First-principles data

We ran DFT (r2SCAN) on gamma-calcium metaphosphate and found that its Kurtz–Perry effective second-harmonic generation coefficient d_KP is 0.10 pm/V, its d_max for E(2ω) ∥ E(ω) is 0.22 pm/V and its Miller's ratio is 0.030 pm/V.
We ran DFT (r2SCAN) on Y₂(SO₄)₃ (yttrium(III) sulfate) (R-3c) and found that its vibrational free energy F_vib at T = 50 K is 92 meV atom⁻¹, its vibrational free energy F_vib at T = 100 K is 89 meV atom⁻¹, its vibrational free energy F_vib at T = 200 K is 78 meV atom⁻¹, its vibrational free energy F_vib at T = 298 K is 60 meV atom⁻¹, its vibrational free energy F_vib at T = 600 K is -26 meV atom⁻¹ and its vibrational free energy F_vib at T = 1000 K is -191 meV atom⁻¹.
When CdAl₄As₄Se (R3m) is calculated with DFT (r2SCAN), the isochoric specific heat capacity (298 K) is 0.373 J g⁻¹ K⁻¹.
We ran r2SCAN with spin–orbit coupling on InSeS (P2₁/c) and found that its equilibrium electron-hole pair density of the undoped crystal at 900 K is 1.1e+16 cm⁻³.
We ran HSE06 with spin–orbit coupling on p-type carriers in Cu₂BeSnTe₄ (I-4) and found that its peak relaxation-time-normalized power factor at 600 K with S at least 100 μV K⁻¹ in absolute value is 16 ×10¹⁰ W/(m K² s).
When ZnPdPt₂O₆ (Cmmm) (temp. 300 K) is calculated with DFT (r2SCAN), the median free path of the heat carriers is 88 nm, the median v_g of heat-carrying phonons is 3.0 km/s and the median phonon scattering time for heat-carrying modes is 23 ps.
When NaMn(SeO₄)₂ (C2/m) is calculated with DFT (r2SCAN) (remark: has imaginary modes; without LO-TO splitting), the top zone-centre optical mode is 981 1/cm.
When monoclinic double perovskite strontium yttrium niobate is calculated with DFT (r2SCAN), the Sr phonon band center is 128 1/cm, the Y phonon band center is 204 1/cm, the Nb phonon band center is 250 1/cm and the O phonon band center is 382 1/cm.
We ran DFT (r2SCAN) on AgSe₂ (Pnnm) and found that its one-dimensional r.m.s. amplitude of vibration of silver atoms at 298 K is 0.134 Å and its one-dimensional r.m.s. amplitude of vibration of selenium atoms at 298 K is 0.128 Å.
We ran r2SCAN+rVV10 on defect chalcopyrite mercury gallium selenide (temp. 600 K) and found that its frequency ω at which the normalized cumulative κ_L of 100 nm grains reaches 50% is 30 1/cm and its frequency ω at which the normalized cumulative κ_L of 100 nm grains reaches 90% is 83 1/cm.
When electron transport in Sr₃ZnO₄ (Cmmm) is calculated with HSE06 with spin–orbit coupling, the Seebeck coefficient at 600 K and a carrier concentration of 1e+18 cm⁻³ is -444 uV/K, the Seebeck coefficient at 600 K and a carrier concentration of 1e+19 cm⁻³ is -251 uV/K and the Seebeck coefficient at 600 K and a carrier concentration of 1e+20 cm⁻³ is -92 uV/K.
We ran DFT (r2SCAN) on ScNbCo2Sb2 (Pmn21) and found that its static k value is 27.4.
When Tl2CdGeTe4 (I-42m) is calculated with r2SCAN+rVV10 and r2SCAN, the ⟨ε_∞⟩ is 11.92.
We ran DFT (r2SCAN) on Ho₂OSeF₂ (P6₃/m) and found that its rms thermal displacement of F atoms parallel to c at 298 K is 0.085 Å and its square root of the mean-square displacement (MSD) of F along an axis normal to c at 298 K is 0.087 Å.
When BaMg₂Ge₂ (I4/mmm) is calculated with HSE06 with spin–orbit coupling, the intrinsic thermopower at 300 K is 0 uV/K, the intrinsic thermopower at 600 K is -4 uV/K and the intrinsic thermopower at 900 K is -15 uV/K.
When Sr₂Re₆S₁₁ (R-3c) (temp. 600 K) is calculated with DFT (r2SCAN), the frequency at 50% cumulative lattice thermal conductivity is 32 1/cm and the frequency at 90% cumulative lattice thermal conductivity is 84 1/cm.